DFT results

Mg₄SnGeO₄Se₄ (space group Cm, no. 8)
functional: GGA-PBEsol
remark: doubtful: the cell and its end members may not have kept one structure
ΔE_mix vs. Cm Mg₂GeO₂Se₂ and Cm Mg₂SnO₂Se₂: -18.23 meV per atom